1. conversion of surface-bound cyclo[C(C(C)(CH3))CCC(CH2)CHCH] to cyclo[C(C(C)(CH3))CCC(CH)CHCH] by O adatoms, with OH* as co-product, on Ru(0001): RPBE//rev-vdW-DF2 (remark: not checked against measurements) ΔE_rxn (species adsorbed separately) 1.11 eV